Computed values

Rb2AgAuH6 in I4/mmm | PBEsol | Debye temperature ΘD from the average sound velocity: 200.0 K
Ba6ZrS8 in Fm-3m, As substituting for S (5-fold site), 1 in 16 | r2SCAN+rVV10 | net magnetic moment of the simulation cell (spin only): 1 μ_B | maximum site-projected spin moment: 0.501 μ_B